Computed values

With r2SCAN+rVV10, we obtain for the reaction HfCl3* → HfCl2* + Cl* (further dissociation; following HfCl4 → HfCl3* + Cl*; the grafted Hf is bonded to three N of the surface) on bare β-Si3N4(0001) (1.50 nm² cell) (remark: not checked against measurements) an E_rxn of 0.54 eV.
Calculations on the RhCl(PF3)2* + H* → Rh(PF3)2* + HCl* step on the (110) surface of RhAl with mixed Al/Rh termination with optB88-vdW//rev-vdW-DF2 (remark: this method puts whole depositions too far uphill) yield a ΔE_rxn (species adsorbed separately) of 0.59 eV.
With r2SCAN+rVV10, we obtain for the reaction aniline → NHPh* + H* (by N-H scission) on clean Ta(110) surface (1.23 nm² surface unit cell) (remark: not checked against measurements) an energy of the adsorbed products relative to the separated reactants, with surface annealing of -5.29 eV.
With r2SCAN+rVV10//rev-vdW-DF2, we obtain for the reaction Al(CH3)2Cl2* + CoCl* → Al(CH3)Cl2* + Co(CH3)Cl* on Al/Co-terminated CoAl(110) (remark: this method puts whole depositions too far uphill; a bond is so stretched that an adsorbate may be little more than its pieces; a pose with a barely broken bond is lower; the energy of spin polarization is rev-vdW-DF2's; the program warned about an electronic state; the slab's lower magnetic state isn't used) a ΔE_rxn (species adsorbed separately) of 0.38 eV.